First-principles data

At the r²SCAN+rVV10 level, the reaction O-VO(OiPr)2* → O-VO(OH)(OiPr)* + MeCH=CH2 (alkene elimination; following O-H* + VO(OiPr)3 → O-VO(OiPr)2* + iPrOH; the grafted V is bonded to one O of the surface) on hydroxylated α-cristobalite SiO2(101) with 4.9 single silanols per nm² (1.63 nm² surface cell) shows a new O-H bond length in the product of 0.97 Å.